Computed values

| formula | system | method | remark | energy of adsorption, negative when adsorption is favorable [eV] |
|---|---|---|---|---|
| ZrCp(NMe2)3 adsorbed on amorphous SiO2 with 4.1 Si-CH3 per nm² | 0.69 intact molecules per nm² | ωB97M-V//r2SCAN+rVV10 | not checked against measurements; one small patch, and a learned potential made the glass | -0.86 |